Calculated properties

According to HSE12s, Ti6CON (P42nm) (remark: doubtful: the cell and its end members may not have kept one structure) has an enthalpy of mixing ΔH_mix from the P42/mnm end members Ti6C2N and Ti6O2N of -26.27 meV atom⁻¹.